Calculated properties

* the aqueous conversion of [Ba(C10H12N2O8)(H2O)2]²⁻ (roughly dodecahedral, singlet, ligand bound by 2 amine N and 4 carboxyl O) to [Ba(C10H12N2O8)]²⁻ (pentagonal pyramidal, singlet, ligand bound by 2 amine N and 4 carboxyl O), balanced by liquid water; ligand, in any protonation state: ethylenediaminetetraacetate: ωB97M-V/SMD//B3LYP-D4 with no outer waters (remark: not checked against measurements) change in standard Gibbs free energy at 25 °C 5.2 kJ/mol
* aqueous conversion of [Co(C5H7NO4)(H2O)3] (octahedral, quartet, ligand bound by 1 amine N and 2 carboxyl O) to [Co(C5H7NO4)(H2O)4] (octahedral, quartet, ligand bound by 1 amine N and 1 carboxyl O), balanced by liquid water; ligand, in any protonation state: L-glutamate: PBE0-D3(BJ)/SMD//B3LYP-D4 with no outer waters (remark: not checked against measurements) change in standard Gibbs free energy at 25 °C 25.8 kJ/mol
* aqueous conversion of [Sn(C3H2O4)(OH)]⁻ (distorted trigonal pyramidal, singlet, ligand bound by 2 carboxyl O) to [Sn(C3H3O4)(OH)2]⁻ (trigonal pyramidal, singlet, ligand bound by 1 carboxyl O, protonated at carboxyl O), balanced by liquid water; ligand, in any protonation state: malonate: PBE0-D3(BJ)/SMD//B3LYP-D4 with no outer waters (remark: not checked against measurements) change in standard Gibbs free energy at 25 °C 28.5 kJ/mol
* the aqueous conversion of [Zr(C4H5NO4)(OH)2(H2O)2] (pentagonal bipyramidal, singlet, ligand bound by 1 amine N and 2 carboxyl O) to [Zr(C4H5NO4)(OH)2(H2O)3] (dodecahedral, singlet, ligand bound by 1 amine N and 2 carboxyl O), balanced by liquid water; ligand, in any protonation state: iminodiacetate: LC-ωPBE-D3(BJ)/SMD//B3LYP-D4 with no outer waters (remark: not checked against measurements) change in standard Gibbs free energy at 25 °C 26.1 kJ/mol
* aqueous conversion of [VF4(OH)(H2O)]⁻ (octahedral, doublet) to [VF4(OH)]⁻ (trigonal bipyramidal, doublet), balanced by liquid water: PBE0-D3(BJ)/SMD//B3LYP-D4 with no outer waters (remark: not checked against measurements) change in standard Gibbs free energy at 25 °C -4.4 kJ/mol
* aqueous conversion of [CeF4(H2O)3]⁻ (distorted capped trigonal prismatic, doublet) to [CeF4(H2O)2]⁻ (octahedral, doublet), balanced by liquid water: PBE0-D3(BJ)/SMD//B3LYP-D4 with no outer waters (remark: not checked against measurements) change in standard Gibbs free energy at 25 °C -13.3 kJ/mol
* aqueous conversion of [Pb(C6H5O2)(H2O)2]⁺ (distorted seesaw, singlet, ligand bound by 1 phenolic O and 1 phenolic OH, protonated at coordinated phenolic O) to [Pb(C6H5O2)(H2O)4]⁺ (square pyramidal, singlet, ligand bound by 1 phenolic O, protonated at phenolic O), balanced by liquid water; ligand, in any protonation state: catecholate: r²SCAN-D4/SMD//B3LYP-D4 with no outer waters (remark: not checked against measurements) change in standard Gibbs free energy at 25 °C 14.3 kJ/mol
* aqueous conversion of [Ce(HPO4)(H2PO4)(H2O)4] (distorted pentagonal bipyramidal, doublet, ligand bound by 3 phosphoryl O, protonated at phosphoryl O ×3) to [Ce(HPO4)(H2PO4)(H2O)6] (dodecahedral, doublet, ligand bound by 2 phosphoryl O, protonated at phosphoryl O ×3), balanced by liquid water; ligand, in any protonation state: phosphate: PBE0-D3(BJ)/SMD//B3LYP-D4 with no outer waters (remark: not checked against measurements) change in standard Gibbs free energy at 25 °C 20.2 kJ/mol